Computed values

With DFT-PBEsol, we obtain for Sc2TiN3 in I4/mmm a bulk modulus B of 237 GPa.
Calculations on wurtz-stannite MgCu2SiS4 ((010) plane strained biaxially by -1.2%) with DFT-PBEsol (remark: without LO-TO splitting) yield an ω_max(Γ) of 518 1/cm.
With DFT-r2SCAN, we obtain for BaSr2O3 in Immm a formation energy per atom of -2.72 eV per atom.
Calculations on NiCu in Pmma (lattice parameters set to PtCu values) with HSE12 yield a computed band gap of 0.00 eV.
With rVV10, we obtain for YZrSnC in P63mc a density of states within about 0.2 eV of the Fermi energy of 0.280 states/eV per atom.
With DFT (LDA), we obtain for Ca2Mg2AsTe2Cl in Imm2 a formation energy per atom of -1.32 eV per atom.
Calculations on BeZn2Se3 in P3m1 with AK13 yield a computed minimum direct band gap of 3.273 eV.
With r²SCAN+D3(BJ)-ATM+SOC, we obtain for Cd3Mg2SeTe4 in I-4m2 (at 4 gigapascals) an average volume per atom of 30.0 Å^3/atom.
Calculations on SnGe3C2 in P3m1 (at 2.5 gigapascals) with DFT-HSE06 yield an average volume per atom of 16.5 Å^3/atom.
Calculations on CaMgAg2 in C2/m with SG4 yield a density of states within about 0.4 eV of the Fermi energy of 0.478 states/eV per atom.
With DFT (LDA), we obtain for BaGeO3 in P212121 a computed band gap of 3.57 eV.
With BLYP, we obtain for NaTl2AlF6 in Fm-3m a second-order elastic constant C44 of 19.79 GPa, a Poisson's ratio (Voigt–Reuss–Hill average) of 0.320, an isotropic aggregate VP of 3.252 km s⁻¹, a polycrystalline transverse sound velocity of 1.672 km s⁻¹ and a ΘD (elastic) of 222.1 K.
With WC, we obtain for HfZr2 in P-62m a density of states within about 0.2 eV of the Fermi energy of 1.009 states/eV per atom.
With AM05+SOC, we obtain for LiAgCl2 in I-42d a computed minimum direct band gap of 2.575 eV.
With HLE16, we obtain for orthorhombic CsPbBr3 in Pnma (remark: doubtful) a relative permittivity εr (electronic contribution, averaged over directions) of 2.996 and a zero-frequency electronic refractive index (directional average) of 1.731.
Calculations on Ag2CuAl3 in P-3m1 with DFT-HSE06 yield a computed band gap of 0.00 eV.
Calculations on AgCuAl4 in R-3m with PET-MAD-S 1.6 (machine-learned potential) yield a second-order elastic constant C44 of 47.51 GPa, a Poisson's ratio (Voigt–Reuss–Hill average) of 0.294, an isotropic aggregate VP of 5.977 km s⁻¹, a polycrystalline transverse sound velocity of 3.229 km s⁻¹ and a ΘD (elastic) of 415.1 K.
With MS1, we obtain for Sr2Bi2O7 in Imma (-2.4% axial strain in the [001] direction) a computed minimum direct band gap of 1.104 eV.
Calculations on ZrTeH2 in R-3m with Hartree-Fock+SOC yield a computed minimum direct band gap of 5.790 eV.
Calculations on Cu2CdSiSTe2Se in Cm with DFT-r2SCAN yield a computed minimum direct band gap of 0.652 eV.
Calculations on ZrTiMoCu in F-43m with RPA@r²SCAN yield a formation energy per atom of -0.03 eV per atom.
Calculations on CuGaAl in P4/nmm with DFT-PBEsol yield a second-order elastic constant C33 of 165.5 GPa, a second-order elastic constant C44 of 56.75 GPa, a ħω_p (directional average) of 7.893 eV, a basal-plane Drude plasma energy ħω_p of 8.040 eV, a Drude plasma energy ħω_p along the c axis of 7.590 eV and a product of resistivity and electron mean free path, averaged over directions of 9.278 10⁻¹⁶ Ω m².
Calculations on Ca6MgCd3Al2 in I4mm with LAK (remark: doubtful: it includes the strain energy of another functional's geometry) yield a formation energy per atom of -0.23 eV per atom.
Calculations on AlB3P2As2 in Cmm2 (lattice parameters set to AlB3P2Sb2 values) with WC yield a computed band gap of 0.63 eV.